Within vdW-DF3-opt1, the As2Cs4Zn (11-20) surface (R-3m, no. 166) (15.4 Å slab) is found to have an electron affinity χ of 2.3 eV.

Within DFT-r2SCAN, AlGa4NP4 (Cm, no. 8) is found to have a volumetric mass density of 4.056 g/cc, an average distance from each atom to its closest neighbor of 2.190 angstrom, a length of lattice vector a of 19.39 angstrom, a unit cell dimension b of 3.729 angstrom, a unit-cell edge length c of 5.213 angstrom and a β (conventional cell) of 105.4 °.

F3Pd (P321, no. 150) was studied in optB86b-vdW, where its DOS within ~0.4 eV of E_F equals 0.424 states/eV per atom.

Within DFT-r2SCAN, a neutral Br vacancy in Ag3BrI2 (Cm, no. 8) (supercell of 30 atoms) is found to have an average outward displacement of the defect's nearest neighbors of -0.978 angstrom and a maximum host-atom displacement Δr_max of 1.223 angstrom.

Ag2BaSe4V (I222, no. 23) was studied in AM05, where its DOS within ~0.4 eV of E_F equals 0.343 states/eV per atom, its spin polarisation near the Fermi level equals 89.26 % and its maximum spin magnetic moment on a single atom equals 1.141 Bohr magnetons.

the NbO4Ru (110) surface (I41md, no. 109) (4.8 Å slab) was studied in HISS (remark: doubtful: it includes the strain energy of another functional's geometry), where its surface formation energy equals 1.2 J/m2.

A 2D slab of SnTe4Zr was studied in DFT-r2SCAN, where its length of lattice vector a equals 3.991 angstrom, its unit cell dimension b equals 7.276 angstrom, its average distance from each atom to its closest neighbor equals 2.922 angstrom, its height difference Δz between the highest and lowest atoms equals 3.535 angstrom and its average distance between Te and its 3 nearest neighbours equals 2.946 angstrom.

Within WC, the Ba2I2MgS2 (100) surface (I4/mmm, no. 139) (7.4 Å slab) (remark: doubtful: it includes the strain energy of another functional's geometry) is found to have a surface formation energy of 0.6 J/m2.

Within DFT-HSE06, Cd3MgS2Te4Zn2 (Cm, no. 8) is found to have a theoretical energy band gap of 1.7 eV.

Within PET-MAD-S 1.6 (machine-learned potential), MgPtSc (Pnma, no. 62) is found to have a Hill shear modulus of 26.12 GPa, a Young's modulus E in the Hill approximation of 71.08 GPa, a Poisson's ratio (Voigt–Reuss–Hill average) of 0.361, a speed of sound (longitudinal, polycrystalline) of 3.935 km s⁻¹, a polycrystalline transverse sound velocity of 1.837 km s⁻¹ and a θ_D^el of 231.2 K.

Within DFT-r2SCAN, Mo substituting for V in VAgGa (P4/nmm) (1 in 8) is found to have a length of lattice vector a of 3.131 angstrom, a unit-cell edge length c of 9.347 angstrom, a mean distance between the dopant and its 9 nearest neighbours of 2.623 angstrom and a volumetric strain based on volume per atom of 0.825 %.

Nb2PtS10Sn2 (Cm, no. 8) was studied in rVV10, where its min. optical phonon freq. at Γ (imag. as negative) equals -94.50 cm^-1.